Calculations on the (011) As4Te4 surface (No. 14) with r²SCAN+rVV10 yield a specific surface energy of 0.22 J/m^2.

Calculations on sodium platinum selenide (NaPt2Se3) (No. 186) with r²SCAN+rVV10 yield an E_f of -0.64 eV per atom.

With HSE06 hybrid DFT, we obtain for Bi3AsTe6 (No. 160) (remark: without spin-orbit coupling) a calculated E_g of 0.48 eV.

Calculations on praseodymium cobalt germanide (PrCoGe) (No. 129) with r2SCAN meta-GGA (remark: 4f moments left out) yield a maximum local magnetic moment of 1.51 Bohr magnetons, a saturation magnetization of 0.00 T, an unsigned degree of spin polarisation at E_F of 0.00 % and an energy by which FM order is favored over the best competing order of -37 meV per magnetic atom.